Calculated properties

## KZnNpO5 (C2/c)
r2SCAN results
hole mass (at 8° from the normal to the bc plane): 1.2 m_e
hole mass (along b): 2.6 m_e
hole mass (at 8° from c): 4.4 m_e

## Rb2LiPdF6 (I4/mmm)
r2SCAN results
hole mass (in the ab plane): 11 m_e
hole mass (along c): 3.2 m_e

## Rb3Dy2TmTe6 (C2/m)
r2SCAN+rVV10 results
hole mass (along b): 0.37 m_e
hole mass (along a): 0.37 m_e
hole mass (normal to the ab plane): 2.6 m_e

## PbBe2(PO4)2 (P21/c)
r2SCAN results
hole mass (along b): 5.3 m_e
hole mass (at 3° from [101]): 7.5 m_e
hole mass (at 6° from [10−1]): 25 m_e